- AlCrS3 (No. 36): r²SCAN+rVV10 S a-axis RMS displacement at 298 K 0.082 Å, rms vibrational amplitude of S in the b direction at 298 K 0.095 Å, r.m.s. amplitude of thermal vibration of S along the c-axis at T = 298 K 0.087 Å
- TiP2O6F2 (No. 147): r²SCAN+rVV10 r.m.s. amplitude of thermal vibration of Ti along the c-axis at T = 298 K 0.120 Å, root-mean-square displacement of titanium perpendicular to the c axis at 298 K 0.070 Å, r.m.s. amplitude of thermal vibration of P along the c-axis at T = 298 K 0.102 Å, root-mean-square displacement of phosphorus perpendicular to the c axis at 298 K 0.077 Å, r.m.s. amplitude of thermal vibration of O along the c-axis at T = 298 K 0.139 Å, root-mean-square displacement of oxygen perpendicular to the c axis at 298 K 0.095 Å
- ZnGeN2 (No. 122): DFT-r2SCAN αa (300 K) 5.3 ppm/K, axial thermal expansivity (1/b)(db/dT) at room temperature 5.3 ppm/K, αc(300 K) 2.7 ppm/K
- Ga2Se2S (Cc), holes: r²SCAN with spin–orbit coupling maximum S²σ/τ at room temperature 9.6 ×10¹⁰ W/(m K² s), maximum S²σ/τ at 600 K 22 ×10¹⁰ W/(m K² s), maximum S²σ/τ at 900 K 29 ×10¹⁰ W/(m K² s)
- AlPSe4 (No. 112): DFT-r2SCAN ordinary index of refraction no (E ⊥ c) 2.318, n (E ∥ c) 2.343
- V2Fe3Ge2 (No. 160): DFT-r2SCAN E_hull 86 meV atom⁻¹, crystal binding energy relative to isolated atoms 4.59 eV/atom, calculated density 7.99 g/cm3
- Sc2SbTe (No. 194): r²SCAN+rVV10 phonon free energy at 50 K 28 meV atom⁻¹, phonon free energy at 100 K 23 meV atom⁻¹, phonon free energy at 200 K 3 meV atom⁻¹, phonon free energy at 298 K -29 meV atom⁻¹, phonon free energy at 600 K -171 meV atom⁻¹, phonon free energy at 1000 K -417 meV atom⁻¹
- Y2CS (No. 166): DFT-r2SCAN phonon free energy at 50 K 46 meV atom⁻¹, phonon free energy at 100 K 44 meV atom⁻¹, phonon free energy at 200 K 31 meV atom⁻¹, phonon free energy at 298 K 10 meV atom⁻¹, phonon free energy at 600 K -97 meV atom⁻¹, phonon free energy at 1000 K -296 meV atom⁻¹